Task: estimate the HSE06 result for a (110)-oriented surface of AsBaPt<sub>2</sub> (space group I-42d, #122) (film 5.5 angstroms in thickness) (remark: doubtful: it includes the strain energy of another functional's geometry).
Answer: surface energy σ 0.89 J m-2

Task: estimate the r²SCAN result for Bi<sub>2</sub>La<sub>2</sub>Mg<sub>2</sub>O (space group I4/mmm, #139).
Answer: volume per atom 24.5 Å³/atom

Q: What does optB88-vdW give for Hf<sub>5</sub>InN<sub>4</sub> (space group C2/m, #12) (remark: doubtful: it includes the strain energy of another functional's geometry)?
A: The heat of formation is -1.12 eV/atom.

Q: What does r²SCAN give for the neutral V<sub>Ir</sub> defect in Al<sub>5</sub>AuIrLa (space group Imm2, #44) (32-atom supercell, elemental reference states)?
A: The energy of formation is 3.25 eV.

Q: What does PET-MAD-S 1.6 (machine-learned potential) give for Ga<sub>5</sub>NP<sub>4</sub> (space group Imm2, #44)?
A: The volume per atom is 18.2 Å³/atom.

Q: What does SG4 give for the Pb<sub>Ag</sub> defect (next to 12 Ag) in Ag<sub>3</sub>Cu<sub>2</sub> (space group R-3m, #166) (1 out of 21) (remark: doubtful)?
A: The substitutional energy is 0.56 eV.

Task: estimate the PBEsol result for CdO<sub>5</sub>Zn<sub>4</sub> (space group I-4, #82) (remark: doubtful: the gap is so narrow that the bands may be inverted).
Answer: effective mass of electrons 0.06 m0

Q: What does PBEsol give for the neutral V<sub>Co</sub> defect (4-fold site) in Co<sub>5</sub>NiSe<sub>8</sub> (space group I-4m2, #119) (28-atom supercell, elemental reference states)?
A: The energy of formation is 0.50 eV.

Q: What does LDA give for BaSr2Ag6 (space group P6/mmm)?
A: The electronic density of states near the Fermi level (within about 0.2 eV) is 0.360 states/eV per atom.

Q: What does r2SCAN+D3(BJ) give for InLa<sub>12</sub>Sn<sub>3</sub> (space group P4/mmm, #123)?
A: The electronic density of states near the Fermi level (within about 0.4 eV) is 1.165 states/eV per atom.

Q: What does r²SCAN give for the neutral V<sub>Ga</sub> defect (site 2 of 3) in AlGa<sub>5</sub>N<sub>6</sub> (space group C222, #21) (24-atom simulation cell) (remark: doubtful: the cell isn't fully relaxed)?
A: The total magnetization of the cell is 3 Bohr magnetons and the maximum local spin moment is 0.602 Bohr magnetons.

Q: What does rVV10 give for Cl substituting for C in rhombohedral graphite (C) (space group R-3m) (3.12% Cl) (remark: doubtful)?
A: The total magnetization of the cell is 0.481 Bohr magnetons and the maximum local spin moment is 0.049 Bohr magnetons.

Q: What does MS-PBEl give for the (11-20) surface of YPt2Al (space group R-3m) (4.3 Å film)?
A: The E<sub>vac</sub> − E<sub>F</sub> is 4.19 eV.

Task: estimate the HSE06 result for AgGaMg<sub>2</sub>S<sub>2</sub>Se<sub>2</sub> (space group Fmm2, #42).
Answer: heat of formation -1.04 eV/atom

Task: estimate the r2SCAN+D3(BJ)-ATM result for Nb substituting for Hg in β-HgS (space group F-43m) (1 in 16) (remark: doubtful: the moment doesn't fit the electron count, so bands are partly filled on this k-mesh).
Answer: total magnetization of the cell 1.963 Bohr magnetons and maximum local spin moment 1.098 Bohr magnetons

Task: estimate the PBEsol result for Cu<sub>2</sub>GeSe<sub>3</sub>TeZn (space group Cm, #8).
Answer: volume per atom 22.7 Å³/atom